DFT results

According to scalar-relativistic LDA, an isolated system of one neutral boron atom and one neutral lutetium atom (lowest-lying state found, measured from the free-atom dissociation limit) (remark: not checked against measurements) has an E_int at R = 1.6 Å of 0.610 eV, an E_int at R = 1.8 Å of -1.583 eV and an E_int at R = 2 Å of -2.714 eV.

According to scalar-relativistic LDA, an isolated pair of neutral Br and Cd atoms (lowest electronic state found, relative to the separate atoms) (remark: not checked against measurements) has an E_int at R = 0.3 Å of 10090.6 eV, an E_int at R = 0.35 Å of 6819.3 eV, an E_int at R = 0.4 Å of 4834.8 eV, an E_int at R = 0.45 Å of 3410.1 eV, an E_int at R = 0.5 Å of 2444.2 eV and an E_int at R = 0.6 Å of 1365.4 eV.

According to scalar-relativistic CCSD(T), an isolated pair of neutral Kr and Os atoms (lowest electronic state found, relative to the separate atoms) (remark: not checked against measurements; lacks spin-orbit coupling, which matters here) has an E_int at R = 1.8 Å of 7.844 eV, an E_int at R = 2.2 Å of 1.963 eV, an E_int at R = 2.4 Å of 1.035 eV, an E_int at R = 2.6 Å of 0.595 eV, an E_int at R = 2.8 Å of 0.361 eV and an E_int at R = 3 Å of 0.217 eV.

At the scalar-relativistic MP2 level, an isolated system of one neutral tantalum atom and one neutral bismuth atom (lowest-lying state found, measured from the free-atom dissociation limit) (remark: not checked against measurements) shows an E_int at R = 1 Å of 351.2 eV and an E_int at R = 1.1 Å of 226.8 eV.

At the scalar-relativistic Hartree-Fock level, an isolated system of one neutral silicon atom and one neutral zinc atom (lowest-lying state found, measured from the free-atom dissociation limit) (remark: not checked against measurements) shows an E_int at R = 0.2 Å of 8020.4 eV, an E_int at R = 0.25 Å of 5040.5 eV, an E_int at R = 0.3 Å of 3296.9 eV, an E_int at R = 0.35 Å of 2231.3 eV, an E_int at R = 0.4 Å of 1548.6 eV and an E_int at R = 0.45 Å of 1109.7 eV.

At the scalar-relativistic LDA level, an isolated system of one neutral carbon atom and one neutral silver atom (lowest-lying state found, measured from the free-atom dissociation limit) (remark: not checked against measurements) shows an E_int at R = 1.6 Å of -1.510 eV and an E_int at R = 1.8 Å of -2.583 eV.

According to scalar-relativistic MP2, an isolated system of one neutral nitrogen atom and one neutral copper atom (lowest-lying state found, measured from the free-atom dissociation limit) (remark: not checked against measurements) has an E_int at R = 1.5 Å of -0.484 eV.

According to scalar-relativistic Hartree-Fock, an isolated system of one neutral argon atom and one neutral thallium atom (lowest-lying state found, measured from the free-atom dissociation limit) (remark: not checked against measurements; lacks spin-orbit coupling, which matters here) has an E_int at R = 2.8 Å of 0.496 eV, an E_int at R = 3 Å of 0.275 eV and an E_int at R = 3.25 Å of 0.130 eV.

At the scalar-relativistic MP2 level, an isolated system of one neutral chromium atom and one neutral yttrium atom (lowest-lying state found, measured from the free-atom dissociation limit) (remark: not checked against measurements) shows an E_int at R = 0.35 Å of 4320.7 eV, an E_int at R = 0.4 Å of 2973.7 eV, an E_int at R = 0.45 Å of 2129.7 eV, an E_int at R = 0.5 Å of 1564.1 eV, an E_int at R = 0.6 Å of 885.8 eV and an E_int at R = 0.7 Å of 522.2 eV.

According to scalar-relativistic CCSD(T), an isolated system of one neutral silicon atom and one neutral ruthenium atom (lowest-lying state found, measured from the free-atom dissociation limit) (remark: not checked against measurements) has an E_int at R = 1.1 Å of 59.06 eV, an E_int at R = 1.2 Å of 35.21 eV, an E_int at R = 1.3 Å of 20.54 eV, an E_int at R = 1.4 Å of 11.34 eV, an E_int at R = 1.5 Å of 5.457 eV and an E_int at R = 1.6 Å of 1.469 eV.

At the scalar-relativistic PBE0 level, an isolated system of one neutral palladium atom and one neutral tantalum atom (lowest-lying state found, measured from the free-atom dissociation limit) (remark: not checked against measurements) shows an E_int at R = 0.4 Å of 7568.0 eV, an E_int at R = 0.45 Å of 5240.5 eV, an E_int at R = 0.5 Å of 3687.1 eV, an E_int at R = 0.6 Å of 1971.1 eV, an E_int at R = 0.7 Å of 1121.8 eV and an E_int at R = 0.8 Å of 651.2 eV.

According to scalar-relativistic ωB97M-V, an isolated system of one neutral hydrogen atom and one neutral chromium atom (lowest-lying state found, measured from the free-atom dissociation limit) (remark: not checked against measurements) has an E_int at R = 1.2 Å of -0.279 eV and an E_int at R = 1.3 Å of -1.278 eV.